At the HSE06 level, Zr2Ti (I4/mmm) shows a calculated band gap of 0.00 eV.